First-principles data

* Mg2HgZnSe4 (I-42m), Zn vacancy: DD-RSH-CAM ε(2+/0) − Ev 0.98 eV, Ec − ε(2+/0) 1.78 eV, ε(0/2-) − Ev 1.48 eV, Ec − ε(0/2-) 1.28 eV